1. Ga-Zn-O in the amorphous phase (Ga:Zn at. ratio 1:2), 13 non-hydroxyl O atoms (those within 4 Å of the defect) at interstitial H (charge +1; as a hydroxyl; nearest metals Ga at 2.4 Å, Zn at 2.5 Å, Zn at 2.6 Å, Ga at 2.8 Å and Zn at 3.1 Å): DFT-r2SCAN (remark: not checked against measurements; a learned potential made the glass; without the cell's charged background, about 0.2 eV higher per unit of positive charge) average defect-induced change in the initial-state O 1s binding energy of the same atoms 0.14 eV
2. amorphous InGaZnO4 (cooled at 3 K/ps), 11 O atoms (those within 4 Å of the defect) at an O vacancy (charge +2; the missing O was bonded to 3 In; nearest metals In at 2.2 Å, In at 2.3 Å, In at 2.4 Å, Zn at 2.8 Å and Ga at 3.4 Å): DFT-r2SCAN (remark: not checked against measurements; a learned potential made the glass; includes a lasting rearrangement of the glass; without the cell's charged background, about 0.2 eV higher per unit of positive charge) average defect-induced change in the initial-state O 1s binding energy of the same atoms 0.27 eV
3. amorphous HfO₂ film on amorphous InGaZnO₄, model's 2 O atoms bonded to three In and one Zn in the amorphous InGaZnO4 in a stack: PBEsol on HSE06 geometries (remark: atoms' shifts narrowly missed their lab check; one small model of the interface) average initial-state O 1s core-level shift relative to the mean binding energy inside the amorphous InGaZnO₄ -0.04 eV, lowest initial-state O 1s BE shift with respect to the average line position inside the a-InGaZnO₄ -0.29 eV, maximum initial-state O 1s core-level shift relative to the mean line inside the amorphous InGaZnO₄ 0.22 eV
4. In-Ga-Zn oxide (amorphous, 2:1:1 metal atomic ratio), 12 O atoms (those within 4 Å of the defect) at an O vacancy holding one H (charge -1; as H on metal; the missing O was bonded to 3 In and 1 Ga; nearest metals In at 1.8 Å, In at 2.4 Å, Ga at 2.6 Å, In at 3.5 Å and In at 3.6 Å): DFT-r2SCAN (remark: not checked against measurements; a learned potential made the glass; it may ionize in a larger cell; metals trap two of the electrons, and in HSE06 such forms are almost never as stable as charge +1; includes a lasting rearrangement of the glass; without the cell's charged background, about 0.2 eV higher per unit of positive charge) average defect-induced change in the initial-state O 1s binding energy of the same atoms -0.24 eV
5. In-Ga-Zn oxide (amorphous, 3:1:1 metal atomic ratio), 17 O atoms (those within 4 Å of the defect) at an O vacancy holding two H (charge 0; as two H on metals; the missing O was bonded to 1 In and 3 Zn; nearest metals Zn at 1.9 Å, Zn at 2.1 Å, In at 2.1 Å, Zn at 2.8 Å and Zn at 3.3 Å): DFT-r2SCAN (remark: not checked against measurements; a learned potential made the glass) average defect-induced change in the initial-state O 1s binding energy of the same atoms -0.03 eV
6. In-Ga-Zn oxide (amorphous, 1:1:2 metal atomic ratio), 10 O atoms (those within 4 Å of the defect) at an O vacancy (charge 0; the missing O was bonded to 1 Ga and 2 Zn; nearest metals Ga at 1.5 Å, Zn at 1.6 Å, Zn at 2.0 Å, Zn at 3.5 Å and Zn at 3.6 Å): DFT-r2SCAN (remark: not checked against measurements; a learned potential made the glass) average defect-induced change in the initial-state O 1s binding energy of the same atoms 0.01 eV
7. In-Ga-Zn oxide (amorphous, 2:2:1 metal atomic ratio), 10 non-hydroxyl O atoms (those within 4 Å of the defect) at interstitial H (charge +1; as a hydroxyl; nearest metals In at 2.6 Å, Ga at 2.6 Å, In at 2.7 Å, Ga at 2.7 Å and Ga at 3.0 Å): DFT-r2SCAN (remark: not checked against measurements; a learned potential made the glass; without the cell's charged background, about 0.2 eV higher per unit of positive charge) average defect-induced change in the initial-state O 1s binding energy of the same atoms 0.20 eV
8. amorphous In-Ga-Zn oxide (In:Ga:Zn = 10:1:1), 11 O atoms (those within 4 Å of the defect) at an O vacancy (charge 0; the missing O was bonded to 3 In; nearest metals In at 1.3 Å, In at 1.9 Å, In at 2.5 Å, In at 3.6 Å and In at 3.6 Å): DFT-r2SCAN (remark: not checked against measurements; a learned potential made the glass; includes a lasting rearrangement of the glass) average defect-induced change in the initial-state O 1s binding energy of the same atoms 0.08 eV
9. In-Ga-Zn oxide (amorphous, 3:1:2 metal atomic ratio), 11 O atoms (those within 4 Å of the defect) at interstitial H (charge -1; as H on metal; nearest metals Ga at 1.6 Å, Zn at 2.1 Å, In at 3.1 Å, Zn at 3.2 Å and In at 3.3 Å): DFT-r2SCAN (remark: not checked against measurements; a learned potential made the glass; usually not the lowest form at this charge; includes a lasting rearrangement of the glass; without the cell's charged background, about 0.2 eV higher per unit of positive charge) average defect-induced change in the initial-state O 1s binding energy of the same atoms -0.13 eV
10. In-Ga-Zn oxide (amorphous, 1:3:6 metal atomic ratio), 18 O atoms (those within 4 Å of the defect) at an O vacancy holding one H (charge -1; as H on metal; the missing O was bonded to 1 Ga and 2 Zn; nearest metals Ga at 1.5 Å, Zn at 1.7 Å, Zn at 1.8 Å, Zn at 2.7 Å and Ga at 3.3 Å): DFT-r2SCAN (remark: not checked against measurements; a learned potential made the glass; metals trap two of the electrons, and in HSE06 such forms are almost never as stable as charge +1; without the cell's charged background, about 0.2 eV higher per unit of positive charge) average defect-induced change in the initial-state O 1s binding energy of the same atoms -0.17 eV
11. amorphous In-Ga-Zn oxide (In:Ga:Zn = 4:2:3), 96 O atoms, defect-free, quenched sample 3: DFT-r2SCAN (remark: not checked against measurements; a learned potential made the glass) mean initial-state O 1s BE shift from the all-site mean for the 4 sites with 1 In, 1 Ga and 2 Zn nearest neighbours 0.35 eV, initial-state O 1s BE shift vs. the overall O mean, averaged over the 4 atoms with 1 In and 2 Zn nearest neighbors -0.28 eV
12. Ga₂O₃ (amorphous), 13 O atoms (those within 4 Å of the defect) at an O vacancy (charge 0; the missing O was bonded to 4 Ga; nearest metals Ga at 1.4 Å, Ga at 2.0 Å, Ga at 2.1 Å, Ga at 2.2 Å and Ga at 3.4 Å): DFT-r2SCAN (remark: not checked against measurements; a learned potential made the glass) average defect-induced change in the initial-state O 1s binding energy of the same atoms 0.04 eV
13. ZrO₂/SiO₂ (IL)/Si(001), model's 9 O atoms bonded to four Zr in the amorphous ZrO2 in a stack: PBEsol on HSE06 geometries (remark: atoms' shifts narrowly missed their lab check; one small model of the interface; includes this model's interface dipole) average oxygen 1s binding-energy shift without final-state effects, measured from the mean line position inside the amorphous SiO₂ on the channel's upper surface 0.04 eV, min. initial-state O 1s CLS w.r.t. the average BE within a-SiO₂ on the upper channel face -0.30 eV, upper end of the range of initial-state oxygen 1s XPS shifts from the mean peak position inside the amorphous SiO₂ covering the channel's top face 0.43 eV
14. In-Ga-Zn oxide (amorphous, 1:2:1 metal atomic ratio), 12 non-hydroxyl O atoms (those within 4 Å of the defect) at interstitial H (charge +1; as a hydroxyl; nearest metals Ga at 2.4 Å, In at 2.6 Å, In at 2.7 Å, In at 2.9 Å and In at 3.0 Å): DFT-r2SCAN (remark: not checked against measurements; a learned potential made the glass; without the cell's charged background, about 0.2 eV higher per unit of positive charge) average defect-induced change in the initial-state O 1s binding energy of the same atoms 0.05 eV
15. In-Ga-Zn oxide (amorphous, 2:1:2 metal atomic ratio), 10 non-hydroxyl O atoms (those within 4 Å of the defect) at interstitial H (charge -1; as a hydroxyl; nearest metals Zn at 2.6 Å, In at 2.7 Å, In at 2.7 Å, Zn at 2.9 Å and In at 2.9 Å): DFT-r2SCAN (remark: not checked against measurements; a learned potential made the glass; it may ionize in a larger cell; metals trap two of the electrons, and in HSE06 such forms are almost never as stable as charge +1; without the cell's charged background, about 0.2 eV higher per unit of positive charge) average defect-induced change in the initial-state O 1s binding energy of the same atoms -0.02 eV
16. In-Ga-Zn oxide (amorphous, 5:1:6 metal atomic ratio), 14 O atoms (those within 4 Å of the defect) at an O vacancy holding one H (charge -1; as H on metal; the missing O was bonded to 4 In; nearest metals In at 1.7 Å, In at 2.2 Å, In at 2.3 Å, In at 2.6 Å and In at 3.7 Å): DFT-r2SCAN (remark: not checked against measurements; a learned potential made the glass; it may ionize in a larger cell; metals trap two of the electrons, and in HSE06 such forms are almost never as stable as charge +1; without the cell's charged background, about 0.2 eV higher per unit of positive charge) average defect-induced change in the initial-state O 1s binding energy of the same atoms -0.03 eV
17. In-Zn-O in the amorphous phase (In:Zn at. ratio 1:1), 13 O atoms (those within 4 Å of the defect) at an O vacancy (charge 0; the missing O was bonded to 1 In and 3 Zn; nearest metals Zn at 1.4 Å, Zn at 1.8 Å, Zn at 1.9 Å, In at 2.3 Å and Zn at 3.0 Å): DFT-r2SCAN (remark: not checked against measurements; a learned potential made the glass) average defect-induced change in the initial-state O 1s binding energy of the same atoms 0.07 eV
18. In-Ga-Zn oxide (amorphous, 4:1:1 metal atomic ratio), 12 non-hydroxyl O atoms (those within 4 Å of the defect) at interstitial H (charge +1; as a hydroxyl; nearest metals Zn at 2.5 Å, In at 2.6 Å, Ga at 2.6 Å, In at 2.7 Å and In at 3.0 Å): DFT-r2SCAN (remark: not checked against measurements; a learned potential made the glass; without the cell's charged background, about 0.2 eV higher per unit of positive charge) average defect-induced change in the initial-state O 1s binding energy of the same atoms -0.11 eV
19. In-Ga-Zn oxide (amorphous, 2:1:3 metal atomic ratio), 11 O atoms (those within 4 Å of the defect) at an O vacancy holding one H (charge -1; as H on metal; the missing O was bonded to 2 In and 1 Zn; nearest metals Zn at 1.8 Å, In at 2.1 Å, In at 2.3 Å, In at 3.3 Å and In at 3.4 Å): DFT-r2SCAN (remark: not checked against measurements; a learned potential made the glass; metals trap two of the electrons, and in HSE06 such forms are almost never as stable as charge +1; includes a lasting rearrangement of the glass; without the cell's charged background, about 0.2 eV higher per unit of positive charge) average defect-induced change in the initial-state O 1s binding energy of the same atoms 0.11 eV
20. In-Ga-O in the amorphous phase (In:Ga at. ratio 3:1), 12 non-hydroxyl O atoms (those within 4 Å of the defect) at interstitial H (charge -1; as a hydroxyl; nearest metals In at 2.6 Å, In at 2.6 Å, In at 2.7 Å, Ga at 2.8 Å and Ga at 2.9 Å): DFT-r2SCAN (remark: not checked against measurements; a learned potential made the glass; it may ionize in a larger cell; metals trap two of the electrons, and in HSE06 such forms are almost never as stable as charge +1; without the cell's charged background, about 0.2 eV higher per unit of positive charge) average defect-induced change in the initial-state O 1s binding energy of the same atoms 0.01 eV
21. Ga-Zn-O in the amorphous phase (Ga:Zn at. ratio 1:5), 11 O atoms (those within 4 Å of the defect) at interstitial H (charge -1; as H on metal; nearest metals Zn at 1.6 Å, Zn at 1.8 Å, Zn at 2.6 Å, Ga at 2.9 Å and Zn at 3.2 Å): DFT-r2SCAN (remark: not checked against measurements; a learned potential made the glass; usually not the lowest form at this charge; without the cell's charged background, about 0.2 eV higher per unit of positive charge) average defect-induced change in the initial-state O 1s binding energy of the same atoms -0.24 eV
22. La-doped HfO₂/SiO₂ bilayer on the Si(001) substrate, model's 29 O atoms bonded to three Hf in the amorphous HfO2 in a stack: PBEsol on HSE06 geometries (remark: atoms' shifts narrowly missed their lab check; one small model of the interface; includes this model's interface dipole) average oxygen 1s binding-energy shift without final-state effects, measured from the mean line position inside the amorphous SiO₂ on the channel's upper surface -0.66 eV, min. initial-state O 1s CLS w.r.t. the average BE within a-SiO₂ on the upper channel face -1.09 eV, upper end of the range of initial-state oxygen 1s XPS shifts from the mean peak position inside the amorphous SiO₂ covering the channel's top face -0.12 eV
23. orthorhombic Hf0.5Zr0.5O2(100) on amorphous SiO2, model's 5 O atoms bonded to one Hf and one Si in the amorphous SiO2 in a stack: PBEsol on HSE06 geometries (remark: atoms' shifts narrowly missed their lab check; one small model of the interface; the alloy is an ordered stand-in; includes this model's interface dipole) mean initial-state O 1s binding-energy shift (relative to the mean line inside the orthorhombic Hf0.5Zr0.5O2) -0.81 eV, lowest initial-state O 1s binding-energy shift (relative to the mean line inside the orthorhombic Hf0.5Zr0.5O2) -1.06 eV, highest initial-state O 1s binding-energy shift (relative to the mean line inside the orthorhombic Hf0.5Zr0.5O2) -0.39 eV
24. In-Zn-O in the amorphous phase (In:Zn at. ratio 5:1), 10 O atoms (those within 4 Å of the defect) at interstitial H (charge -1; as H on metal; nearest metals In at 1.9 Å, In at 2.3 Å, Zn at 2.6 Å, Zn at 2.9 Å and In at 3.2 Å): DFT-r2SCAN (remark: not checked against measurements; a learned potential made the glass; usually not the lowest form at this charge; without the cell's charged background, about 0.2 eV higher per unit of positive charge) average defect-induced change in the initial-state O 1s binding energy of the same atoms -0.05 eV